{"compound": "amorphous Ga₂O₃", "system": "O atom (bonded to 3 Ga; 3.08 Å from the defect) (the lower in coupling of 2 such) at an O vacancy holding one H (charge +1; as H on metal; the missing O was bonded to 3 Ga; nearest metals Ga at 1.6 Å, Ga at 2.8 Å, Ga at 3.0 Å, Ga at 3.1 Å and Ga at 3.3 Å)", "method": "r²SCAN", "remark": "such values missed their lab check; a learned potential made the glass", "¹⁷O C_Q [MHz]": 5.33, "asymmetry parameter η of the electric field gradient tensor": 0.54}
{"compound": "dimerized silicon (100)-(2×1) with one Si–H bond per dimer atom", "system": "reaction Si-H* + B(OiPr)3 → Si-B(OiPr)2* + iPrOH (ligand exchange on a hydrogen-ended surface), 1.18 nm² supercell", "method": "HSE06-D3(BJ)//r²SCAN+rVV10", "remark": "not checked against measurements", "reactant adsorption energy (negative if bound) [eV]": -0.69, "ΔE_rxn (separated reactants → separated products) [eV]": 0.87, "reaction energy from separated reactants to separated products at the most favorable site found [eV]": 0.81, "reaction energy ΔE from non-interacting reactants to adsorbed products, desorption not included [eV]": 0.64, "energy cost of releasing the product molecule from the surface into the gas phase [eV]": 0.24}
{"compound": "a shorted capacitor of polar (Pca21) Hf0.5Zr0.5O2 (111) between Rh(111) electrodes", "system": "6 cation planes thick, ordered alloy, fcc Rh strained to fit the film, abrupt single-domain model, polarization counted from cubic fluorite, with 1/2 O added and 1/2 H added for each outermost cation at its top interface, polarized toward the top interface", "method": "r²SCAN+rVV10", "remark": "not checked against measurements; includes any change in the interface's reconstruction", "reaction energy for hydroxylating the stoichiometric interface from O₂ and H₂ at 0 K, uncorrected [eV per OH added]": -2.94}
{"compound": "amorphous InGaZnO4 with 6.9 OH per nm²", "system": "band of the bend of OH bonded to two Zn (mixed with the bend of OH bonded to Ga and In; the lower in wavenumber of 2 such; one mode per cell) at the reacting site after the step O-SiH3* + H2O → O-SiH2(OH)* + H2 (earlier: SiH3(NiPr2) binds at O-H and loses NiPr2 as HNiPr2), 1.2 nm² cell", "method": "GGA-PBEsol", "remark": "not checked against measurements; one small patch, and a learned potential made the glass; the product may have lower forms; rough, from few k-points", "total in-plane IR intensity per cell (both components added) [km/mol]": 14}
{"compound": "amorphous In-Ga-Zn-O (In:Ga:Zn = 2:1:3)", "system": "O atom (bonded to 3 In and 1 Zn; 3.07 Å from the defect) at interstitial H (charge -1; as a hydroxyl; nearest metals In at 2.5 Å, In at 2.5 Å, Zn at 2.9 Å, In at 2.9 Å and Zn at 3.0 Å)", "method": "HSE06 on r²SCAN geometries", "remark": "such values missed their lab check; a learned potential made the glass; metals trap two of the electrons, and in HSE06 such forms are almost never as stable as charge +1; includes a lasting rearrangement of the glass", "¹⁷O C_Q [MHz]": 3.83}
{"compound": "interstitial Y in amorphous SiOCN containing 11% H", "system": "lowest-energy site per supercell, averaged over supercells", "method": "DD-PBE0 on r²SCAN geometries", "remark": "not checked against measurements; the glass is a bond-switching model", "(+/3+) level relative to the valence band maximum [eV]": 2.70}
{"compound": "the aqueous cleavage of the Si-C bond of Si(OH)2F-CH2SiH3 (a cluster model of SiC or SiCO) by two HF", "system": "3 further explicit waters, etchant at 1 mol/L, its parts already together, an alternative to the lowest path found, associative path", "method": "ωB97M-V/C-PCM//B3LYP-D4", "remark": "this method missed its lab check", "ΔG‡ at 25 °C (maximum rise in G from the reactants or any prior minimum) [kJ/mol]": 165.2}
{"compound": "Si₃H₈ on CH₃-covered, Si-terminated TaSi₂(101̄2) (CH₃ coverage 7.9 nm⁻²)", "system": "surface cell area 1.53 nm²", "method": "rev-vdW-DF2", "remark": "this method missed its lab check on clean surfaces; the surface itself rearranges; the layer rearranges into a lower form than its reference; an adsorbed state may be short-lived; it may split as it lands; the layer has a lower arrangement that the search missed; the clean surface was searched harder than the layer; it binds differently on the clean surface", "weakening of adsorption relative to the clean surface (positive if weaker) [eV]": 0.75}
{"compound": "alpha-Al2O3", "space_group": "R-3c", "system": "C on Al's site next to Mg on Al's site, in its lowest form at each charge", "method": "r²SCAN", "remark": "the supercell may bias an open shell's anisotropy; not checked against measurements", "P_min (q = -1, E_F at VBM), lowest principal value of the elastic dipole tensor P_ij (P > 0 for expansion) [eV]": 3.0, "intermediate principal value of the elastic dipole tensor (positive = expansive) for charge state -1, Fermi level at the VBM [eV]": 5.4, "largest elastic dipole eigenvalue at charge -1, Fermi energy at the valence-band maximum (positive if the lattice expands) [eV]": 9.1}
{"compound": "bixbyite In2O3", "space_group": "Ia-3", "system": "Te on O's site, net spin 1 μB at charge +3 and 0 μB at charge +2, in a metastable form at charge +2", "method": "HISS + one-dimensional multiphonon theory with HSE06 coupling", "remark": "it has rearranged away from the named sites; one charge is never the lowest (negative U); from an extrapolated curve; such values missed their lab check badly, and real capture can be far faster", "σ_n (direct multiphonon, 300 K, q = +3) [cm²]": 1.9e-14}
{"compound": "intermediate formed when TaHCl₄ undergoes gas-phase ligand exchange with BH₃ to yield TaH₂Cl₃ and BH₂Cl", "system": "spin multiplicity 1, containing both the breaking and the forming bonds", "method": "ωB97X-D3(BJ)", "entropy change from the isolated reactants at 298 K and 1 bar [J/(mol K)]": -162.5, "length of the extra tantalum-boron bond connecting the two reaction partners [Å]": 2.31, "Mayer bond index of the additional Ta–B bond joining the two reactants": 0.41, "length of the extra tantalum-hydrogen bond connecting the two reaction partners [Å]": 1.99, "Mayer bond index of the additional Ta–H bond joining the two reactants": 0.33, "overall charge on the first reactant's atoms by Hirshfeld (stockholder) partitioning [e]": 0.05}
{"compound": "amorphous Si₂N₂O surface carrying 1.7 NH₂, 3.4 OH and 3.4 NH per nm², with 0.8 HF per nm² adsorbed", "system": "1.18 nm² surface cell", "method": "r²SCAN+rVV10", "remark": "a rebuilt layer, which a real surface needn't reach; one patch of a glass that a learned potential made; the starting surface has a lower form", "mean net atomic charge (Bader) of added F with 1 Si neighbors [e]": -0.88, "average F–Si bond length of added F bonded to 1 Si [Å]": 1.600}
{"compound": "wurtzite AlN", "space_group": "P6₃mc, hexagonal", "system": "H–Zr defect pair (Hᵢ–Zr_Al), charge +1, spin 1/2, about Cs symmetry, nucleus: Zr with 5 N at 2.04 to 2.90 Å and 1 H at 2.09 Å, part of the defect, 2.09 Å from the atom with the most spin", "method": "PBEsol on HSE06 geometries", "remark": "this charge is never the stable one; the isotropic part lacks core polarization", "⁹¹Zr dipolar hyperfine term T (A∥ = a_iso + 2T) [MHz]": -14.0}
{"compound": "zinc blende GaAs", "system": "vacancy–Zn defect pair (V_Ga–Zn_Ga), N↑ − N↓ equivalent to 0 μB at q = -2 and 1 μB at q = -3", "method": "r²SCAN", "remark": "the same atoms are lower as another defect; the spin is unsure; the pair isn't bound at some charges; this method missed its lab check", "(3−/2−) level relative to the valence band maximum [eV]": 0.46, "(3−/2−) level's depth below the conduction band minimum [eV]": 0.50}
{"compound": "the reaction 3 Mo(C6H6)2(g) + 6 SiH2Cl2(g) → Mo3Si(s) + 6 C6H6(g) + SiCl4(g) + 4 SiCl2(g) + 6 H2(g)", "method": "rev-vdW-DF2", "remark": "this method missed its lab check, putting depositions too far uphill", "electronic energy change of the reaction, ΔE [eV]": -0.27}
{"compound": "HF adsorbed on Al/Rh-terminated RhAl(110) precovered with 9.9 F per nm²", "system": "1.01 nm² cell", "method": "rev-vdW-DF2", "remark": "the surface itself rearranges; the layer rearranges into a lower form than its reference; the layer has a lower arrangement that the search missed; the search may have missed a lower arrangement of the layer; may include a further rebuilding of the surface", "shortest F–Al bond length between adsorbate and surface [Å]": 1.92, "intra-adsorbate F–H bond length [Å]": 1.05}